Crystal; Case; Method; Remark; Result
β-Si₃N₄(0001) surface terminated with 6.0 Si-H and 6.0 NH groups per nm²; reaction N-H* + RuO4 → N-RuO3(OH)*, A = 1.50 nm² per cell; r2SCAN+rVV10; -; "H–O bond length of the newly formed bond in the product 0.97 Å; Ru–N bond length of the newly formed bond in the product 2.08 Å"
amorphous SiO2 with 4.1 OH per nm², carrying the product of O-H* + Ru(EtCp)(dmpd) → O-Ru(EtCp)* + Hdmpd; reaction Ru(EtCp)* + H2 → RuH(EtCp)* + H* (with that H on an atom that held the fragment), 1.45 nm² cell; r2SCAN+rVV10; "one patch of a glass that a learned potential made; the precursor's own reaction is doubtful; the product is barely a minimum; the reference surface isn't in its lowest form; the reference surface relaxed to a lower form; the slab has a lower form"; "H–O bond length of the newly formed bond in the product 1.04 Å; Ru–H bond length of the newly formed bond in the product 1.70 Å"